Crystal	Space group	System	Method	Remark	Result
ZnSnP14	Pnma	-3% uniaxial strain along [010]	DFT-PBEsol	-	cell volume per atom 19.1 Å³/atom
PbCd2SnSe4	C2	-	DFT-r2SCAN	-	crystal density 7.011 g/cm3; average nearest-neighbor distance 2.873 Å; cell parameter a 8.363 Å; unit cell dimension b 16.68 Å; cell length c 7.206 Å; β angle of the conventional unit cell 125.2 deg
YScSe	P4/nmm	-	DFT (LDA)	-	N(E) within ~0.2 eV of E$_{F}$ 0.857 states/eV per atom
Cr$_{2}$MoN$_{4}$V	P$\bar{6}$m2, hexagonal	ε$_{biax}$ = -2.25% in the (0001) plane	optB86b-vdW	-	N(E) within ~0.2 eV of E$_{F}$ 0.491 states/eV per atom
S$_{2}$Sc$_{6}$Se$_{2}$Te$_{5}$	C2/m, monoclinic	-	TM	doubtful: it includes the strain energy of another functional's geometry	heat of formation -1.48 eV/atom
CV2	P-3m1	-1.2% uniaxial strain along [0001]	DFT-HSE06	-	N(E) within ~0.2 eV of E$_{F}$ 0.317 states/eV per atom; average electron speed at the Fermi level 2.898 10⁵ m/s; energy relative to the unstrained structure 2.318 meV per atom; uniaxial normal stress (compression negative) -6.026 GPa
O$_{6}$P$_{4}$S	P2$_{1}$/c, monoclinic	external pressure of 1 GPa	r²SCAN+rVV10	-	cell volume per atom 14.9 Å³/atom
ordered Ta$_{0.875}$Nb$_{0.125}$	C2/m, monoclinic	-	DFT-r2SCAN	-	calculated energy band gap 0.00 eV
AgCdS$_{2}$Tl	P2/c, monoclinic	-	DFT-PBEsol	-	m$_{h}$* (harmonic average over directions) 0.839 m_e
A15 Cr$_{3}$Ge	-	-	DFT-PBEsol	-	cell volume per atom 11.7 Å³/atom
Ge$_{2}$Ni$_{3}$SiTi$_{3}$	Imm2, orthorhombic	same cell size and shape as Ti$_{3}$Pt$_{3}$Ge$_{2}$Si	DFT-PBEsol	-	m$_{h}$* (harmonic average over directions) 0.900 m_e
La2NBi	P4/nmm	-	DFT-HSE06	doubtful: it includes the strain energy of another functional's geometry	heat of formation -1.41 eV/atom